DFT results

With PBEsol, we obtain for a (10-10) slab of rhombohedral CoCuSn6 [R-3, no. 148] (7.0 Å thin film) an E_surf of 0.38 J m⁻².

With HSE12s, we obtain for a (0 0 1) slab of monoclinic Pt5PdCu6 [P2/m, no. 10] (13.0 Å thin film) (remark: doubtful: it includes the strain energy of another functional's geometry) an E_surf of 1.39 J m⁻².

Calculations on a (1 1 0) slab of tetragonal La4YSe5 [I4/mmm, no. 139] (8.9 Å thin film) with vdW-DF2 (remark: doubtful: it includes the strain energy of another functional's geometry) yield an E_surf of 0.48 J m⁻².

Calculations on the (110) surface of LaCuO3 [Pbcm] (7.6 Å film) with SevenNet-l3i5 (machine-learned potential) yield an E_surf of 0.96 J m⁻².

Calculations on a (1 1 0) slab of cubic YPd2Sn [Fm-3m, no. 225] (4.7 Å thin film) with r²SCAN yield an E_surf of 1.00 J m⁻².

Calculations on a (0 0 1) slab of tetragonal Cd4HgO5 [I4/m, no. 87] (7.1 Å thin film) with PBEsol+D3(BJ) (remark: doubtful: it includes the strain energy of another functional's geometry) yield an E_surf of 1.19 J m⁻².

With PBEsol, we obtain for the (11-20) surface of HgZn2S2Se [P3m1] (6.0 Å film) an E_surf of 0.38 J m⁻².

With PET-MAD-S 1.6 (machine-learned potential), we obtain for the (100) surface of SrMg2Zn2 [I4/mmm] (11.0 Å film) an E_surf of 0.79 J m⁻².

Calculations on the (100) surface of La2AgCu [Pmn21] (4.7 Å film) with r²SCAN yield an E_surf of 0.92 J m⁻².

Calculations on a (1 0 0) slab of orthorhombic MgCdS2 [Pna21, no. 33] (10.6 Å thin film) with MS-PBEl (remark: doubtful: it includes the strain energy of another functional's geometry) yield an E_surf of 0.42 J m⁻².

With r²SCAN, we obtain for a (0001) slab of rhombohedral Cr3N2 [R-3c, no. 167] (9.4 Å thin film) an E_surf of 2.16 J m⁻².

With PET-OMAD-S (machine-learned potential), we obtain for a (1 0 0) slab of tetragonal Hf2Al [I4/mcm, no. 140] (10.1 Å thin film) an E_surf of 2.11 J m⁻².

With r²SCAN, we obtain for the (101) surface of NbAu4 [I4/mmm] (5.7 Å film) an E_surf of 1.29 J m⁻².

With SevenNet-0 (machine-learned potential), we obtain for a (0001) slab of hexagonal Ba3CrN3 [P63/m, no. 176] (10.8 Å thin film) an E_surf of 0.24 J m⁻².

With HSE06, we obtain for a (0 1 0) slab of monoclinic Ta2Co3Cu3 [Cm, no. 8] (9.0 Å thin film) (remark: doubtful: it includes the strain energy of another functional's geometry) an E_surf of 2.65 J m⁻².

Calculations on a (1 1 0) slab of tetragonal BaIr8P4 [I4/m, no. 87] (22.0 Å thin film) with HSEsol (remark: doubtful: it includes the strain energy of another functional's geometry) yield an E_surf of 2.20 J m⁻².